Q: What does LAK on r2SCAN geometries give for a Zn atom (bonded to 4 O at 1.91 to 2.02 Å) in amorphous gallium zinc oxide with an atomic Ga:Zn ratio of 1:2 (defect-free quenched configuration #6) (remark: such values missed their lab check; a learned potential made the glass)?
A: The ⁶⁷Zn quadrupolar coupling constant C_Q is 15.8 MHz.

Q: What does LAK on r2SCAN geometries give for a Zn atom (bonded to 4 O at 1.90 to 2.13 Å) in amorphous In-Ga-Zn oxide (In:Ga:Zn = 1:1:2) (defect-free, quenched sample 8) (remark: such values missed their lab check; a learned potential made the glass)?
A: The ⁶⁷Zn quadrupolar coupling constant C_Q is 30.8 MHz.

Q: What does LAK on r2SCAN geometries give for a Zn atom (bonded to 4 O; 2.47 Å from the defect) at an O vacancy with one H 2.5 Å away (charge -1; as H on metal; the missing O was bonded to 1 Ga and 3 Zn; the metals nearest to the vacant site are Ga at 1.6 Å, Zn at 1.6 Å, Zn at 1.7 Å, Zn at 2.5 Å and Ga at 3.2 Å) in amorphous gallium zinc oxide with an atomic Ga:Zn ratio of 1:5 (remark: such values missed their lab check; a learned potential made the glass; metals trap two of the electrons, and in HSE06 such forms are almost never as stable as charge +1)?
A: The ⁶⁷Zn quadrupolar coupling constant C_Q is 33.5 MHz.

Task: estimate the HSE06 on r2SCAN geometries result for a Zn atom (bonded to 4 O and 1 H; to 4 O without the defect; 1.89 Å from the defect) at an O vacancy holding one H (charge -1; as H on metal; the missing O was bonded to 2 Ga and 2 Zn; nearest metals Ga at 1.6 Å, Zn at 1.7 Å, Zn at 2.0 Å, Ga at 2.5 Å and Zn at 3.4 Å) in a-InGaZnO4 (cooling rate 3 K/ps) (remark: such values missed their lab check; a learned potential made the glass; it may ionize in a larger cell; metals trap two of the electrons, and in HSE06 such forms are almost never as stable as charge +1).
Answer: ⁶⁷Zn quadrupolar coupling constant C_Q -15.7 MHz

Q: What does LAK on r2SCAN geometries give for a Zn atom (bonded to 4 O at 1.88 to 2.16 Å) in non-crystalline In–Ga–Zn oxide with [In]:[Ga]:[Zn] = 3:2:1 (defect-free quenched configuration #4) (remark: such values missed their lab check; a learned potential made the glass)?
A: The ⁶⁷Zn quadrupolar coupling constant C_Q is 31.3 MHz.

Q: What does r²SCAN give for a Zn atom (bonded to 4 O; 2.67 Å from the defect) at interstitial H (charge -1; as a hydroxyl; nearest metals In at 2.4 Å, Ga at 2.5 Å, In at 2.5 Å, In at 2.6 Å and Zn at 2.7 Å) in non-crystalline In–Ga–Zn oxide with [In]:[Ga]:[Zn] = 4:1:1 (remark: such values missed their lab check; a learned potential made the glass; it may ionize in a larger cell; metals trap two of the electrons, and in HSE06 such forms are almost never as stable as charge +1; includes a lasting rearrangement of the glass)?
A: The ⁶⁷Zn quadrupolar coupling constant C_Q is 37.2 MHz and the asymmetry parameter η of the electric field gradient tensor is 0.68.

Task: estimate the LAK on r2SCAN geometries result for a Zn atom (bonded to 4 O at 1.93 to 2.12 Å) in non-crystalline In–Ga–Zn oxide with [In]:[Ga]:[Zn] = 1:2:1 (defect-free quenched configuration #6) (remark: such values missed their lab check; a learned potential made the glass).
Answer: ⁶⁷Zn quadrupolar coupling constant C_Q 42.1 MHz

Q: What does r²SCAN give for a Zn atom (bonded to 4 O; 3.64 Å from the defect) at interstitial H (charge -1; as H on metal; nearest metals Ga at 1.5 Å, Ga at 2.6 Å, Ga at 2.8 Å, Ga at 3.1 Å and Zn at 3.1 Å) in amorphous gallium zinc oxide with an atomic Ga:Zn ratio of 2:1 (remark: such values missed their lab check; a learned potential made the glass; usually not the lowest form at this charge; includes a lasting rearrangement of the glass)?
A: The ⁶⁷Zn quadrupolar coupling constant C_Q is 11.5 MHz and the asymmetry parameter η of the electric field gradient tensor is 0.28.

Q: What does r2SCAN with semicore states give for a Zn atom (bonded to 4 O at 1.90 to 2.07 Å) (the lower in coupling of 2 such) in amorphous In-Ga-Zn oxide (In:Ga:Zn = 5:1:6) (defect-free, quenched sample 5) (remark: such values missed their lab check; a learned potential made the glass)?
A: The ⁶⁷Zn quadrupolar coupling constant C_Q is -18.6 MHz.

Q: What does HSE06 on r2SCAN geometries give for a Zn atom (bonded to 4 O; 3.07 Å from the defect) at an O vacancy (charge 0; the missing O was bonded to 1 Ga and 2 Zn; nearest metals Ga at 1.4 Å, Zn at 1.5 Å, Zn at 2.1 Å, Zn at 3.1 Å and In at 3.5 Å) in non-crystalline In–Ga–Zn oxide with [In]:[Ga]:[Zn] = 2:1:3 (remark: such values missed their lab check; a learned potential made the glass)?
A: The ⁶⁷Zn quadrupolar coupling constant C_Q is 31.4 MHz.

Task: estimate the LAK on r2SCAN geometries result for a Zn atom (bonded to 4 O; 2.64 Å from the defect) at an O vacancy (charge 0; the missing O was bonded to 2 In and 1 Zn; nearest metals In at 2.0 Å, In at 2.1 Å, Zn at 2.6 Å, Zn at 2.8 Å and Zn at 3.4 Å) in amorphous indium zinc oxide with an atomic In:Zn ratio of 1:3 (remark: such values missed their lab check; a learned potential made the glass; it may ionize in a larger cell).
Answer: ⁶⁷Zn quadrupolar coupling constant C_Q 32.8 MHz

Q: What does r2SCAN with semicore states give for a Zn atom (bonded to 5 O at 2.02 to 2.24 Å) in amorphous indium zinc oxide with an atomic In:Zn ratio of 2:1 (defect-free quenched configuration #8) (remark: such values missed their lab check; a learned potential made the glass)?
A: The ⁶⁷Zn quadrupolar coupling constant C_Q is -14.9 MHz.

Task: estimate the HSE06 on r2SCAN geometries result for a Zn atom (bonded to 4 O; 3.73 Å from the defect) at interstitial H (charge -1; as H on metal; nearest metals Zn at 1.6 Å, Zn at 1.6 Å, In at 2.9 Å, In at 2.9 Å and In at 3.2 Å) in amorphous indium zinc oxide with an atomic In:Zn ratio of 1:1 (remark: such values missed their lab check; a learned potential made the glass; usually not the lowest form at this charge; includes a lasting rearrangement of the glass).
Answer: ⁶⁷Zn quadrupolar coupling constant C_Q 11.3 MHz

Task: estimate the r2SCAN with semicore states result for a Zn atom (bonded to 4 O at 1.93 to 2.01 Å) (the higher in coupling of 2 such) in amorphous In-Zn oxide (In:Zn = 1:5) (defect-free, quenched sample 4) (remark: such values missed their lab check; a learned potential made the glass).
Answer: ⁶⁷Zn quadrupolar coupling constant C_Q 6.5 MHz

Task: estimate the LAK on r2SCAN geometries result for a Zn atom (bonded to 4 O at 1.88 to 2.04 Å) in non-crystalline In–Ga–Zn oxide with [In]:[Ga]:[Zn] = 2:1:2 (defect-free quenched configuration #5) (remark: such values missed their lab check; a learned potential made the glass).
Answer: ⁶⁷Zn quadrupolar coupling constant C_Q 33.5 MHz

Task: estimate the r²SCAN result for a Zn atom (bonded to 5 O; to 4 O without the defect; 2.50 Å from the defect) at an O vacancy holding two H (charge +2; as one H on metal and a hydroxyl; the missing O was bonded to 1 Ga and 3 Zn; nearest metals Zn at 1.8 Å, Zn at 1.9 Å, Ga at 2.2 Å, Zn at 2.9 Å and Ga at 3.3 Å) in amorphous In-Ga-Zn oxide (In:Ga:Zn = 1:3:2) (remark: such values missed their lab check; a learned potential made the glass).
Answer: ⁶⁷Zn quadrupolar coupling constant C_Q -8.9 MHz and asymmetry parameter η of the electric field gradient tensor 0.70